Simulation summary

Calculations on Rb3TlI4 in I4/mmm, #139 with r²SCAN+rVV10 yield a nearest neighbours (Tl–I) of 3.52 Å and a nearest neighbours (Rb–I) of 3.61 Å.
With r²SCAN+U, we obtain for Bi2MnInO6 in P1, #1 a nearest neighbours (Mn–O) of 1.93 Å, a nearest neighbours (In–O) of 2.09 Å and a nearest neighbours (Bi–O) of 2.20 Å.
With r²SCAN, we obtain for AgAlSe2 in P3m1 a nearest neighbours (Al–Se) of 2.52 Å and a nearest neighbours (Ag–Se) of 2.54 Å.
With r²SCAN+rVV10, we obtain for CsTlHgBr6 in P312, #149 a nearest neighbours (Tl–Br) of 2.76 Å, a nearest neighbours (Hg–Br) of 2.81 Å and a nearest neighbours (Cs–Br) of 3.56 Å.
With r²SCAN, we obtain for Ag7As in Fm-3m, #225 a nearest neighbours (Ag–Ag) of 2.91 Å and a nearest neighbours (Ag–As) of 2.91 Å.
Calculations on Ba2LaIr in R3m with r²SCAN yield a nearest neighbours (La–Ir) of 2.83 Å, a nearest neighbours (Ba–Ir) of 3.15 Å and a nearest neighbours (Ba–Ba) of 4.39 Å.
With r²SCAN+rVV10, we obtain for C12H12N2O2S2 in P-1, #2 a nearest neighbours (C–H) of 1.08 Å, a nearest neighbours (C–O) of 1.22 Å, a nearest neighbours (C–N) of 1.30 Å, a nearest neighbours (C–C) of 1.39 Å and a nearest neighbours (C–S) of 1.73 Å.
Calculations on Zr6FeRu5 in Immm, #71 with r²SCAN yield a nearest neighbours (Zr–Fe) of 2.80 Å and a nearest neighbours (Zr–Ru) of 2.81 Å.
With r²SCAN, we obtain for BaPd2In in R-3m, #166 a nearest neighbours (Pd–In) of 2.73 Å and a nearest neighbours (Ba–Pd) of 3.23 Å.
Calculations on SrUO2N in I4/mcm, #140 with r²SCAN yield a nearest neighbours (U–N) of 2.14 Å, a nearest neighbours (U–O) of 2.22 Å and a nearest neighbours (Sr–O) of 2.61 Å.
With r²SCAN, we obtain for Ba3Ge4 in Cmmm, #65 a nearest neighbours (Ge–Ge) of 2.55 Å and a nearest neighbours (Ba–Ge) of 3.28 Å.
Calculations on C16H12N2S in P-1, #2 with r²SCAN+rVV10 yield a nearest neighbours (C–H) of 1.08 Å, a nearest neighbours (C–N) of 1.15 Å, a nearest neighbours (C–C) of 1.38 Å and a nearest neighbours (C–S) of 1.76 Å.
Calculations on Zr3CBi in Cmmm, #65 with r²SCAN yield a nearest neighbours (Zr–C) of 2.31 Å and a nearest neighbours (Zr–Bi) of 3.08 Å.
With r²SCAN, we obtain for MgHfPd2Cu2Al2 in P-4m2 a nearest neighbours (Cu–Al) of 2.68 Å, a nearest neighbours (Hf–Pd) of 2.68 Å, a nearest neighbours (Mg–Cu) of 2.68 Å and a nearest neighbours (Pd–Al) of 2.68 Å.
Calculations on Cr2Ni9Sn in P4/mmm, #123 with r²SCAN yield a nearest neighbours (Ni–Ni) of 2.48 Å, a nearest neighbours (Cr–Ni) of 2.49 Å and a nearest neighbours (Ni–Sn) of 2.54 Å.
With r²SCAN+rVV10, we obtain for Tl2CuHgCl6 in C2/m a nearest neighbours (Cu–Cl) of 2.28 Å, a nearest neighbours (Hg–Cl) of 2.35 Å and a nearest neighbours (Tl–Cl) of 3.16 Å.
With r²SCAN, we obtain for Sc2Ag3In3 in Pmmm, #47 a nearest neighbours (Ag–In) of 3.02 Å, a nearest neighbours (Sc–Ag) of 3.03 Å and a nearest neighbours (Sc–In) of 3.07 Å.
Calculations on Sc2Mg2Co in I4/mmm, #139 with r²SCAN yield a nearest neighbours (Sc–Co) of 2.73 Å and a nearest neighbours (Mg–Mg) of 3.08 Å.
Calculations on C8H10Ag2N6O4S in C2/c, #15 with r²SCAN+rVV10 yield a nearest neighbours (N–H) of 1.02 Å, a nearest neighbours (C–H) of 1.08 Å, a nearest neighbours (C–N) of 1.33 Å, a nearest neighbours (O–S) of 1.48 Å and a nearest neighbours (Ag–N) of 2.22 Å.
Calculations on InIrSe3 in R-3 with r²SCAN+rVV10 yield a nearest neighbours (Ir–Se) of 2.51 Å and a nearest neighbours (In–Se) of 2.71 Å.
Calculations on Ta5Fe6Al in Immm, #71 with r²SCAN yield a nearest neighbours (Ta–Fe) of 2.59 Å and a nearest neighbours (Fe–Al) of 2.63 Å.
With r²SCAN, we obtain for RbHgPd2F8 in P-1, #2 a nearest neighbours (Pd–F) of 1.92 Å, a nearest neighbours (Hg–F) of 2.25 Å and a nearest neighbours (Rb–F) of 2.74 Å.
Calculations on RbLi2AsS4 in I-42m, #121 with r²SCAN yield a nearest neighbours (As–S) of 2.18 Å, a nearest neighbours (Li–S) of 2.58 Å and a nearest neighbours (Rb–S) of 3.21 Å.
Calculations on Mg2CoH4 in Cmcm, #63 with r²SCAN yield a nearest neighbours (Co–H) of 1.57 Å and a nearest neighbours (Mg–H) of 2.01 Å.